Computed values

We ran DFT-r2SCAN on P_Al at the Σ3 (112)[1-10] STGB in CsCl-type IrAl (substituting for Al 1.3 Å from the boundary plane, one solute atom per 0.88 nm²) (remark: not checked against measurements) and found that its impurity segregation energy with respect to a substitutional lattice site in bulk IrAl (negative if bound) is -1.18 eV.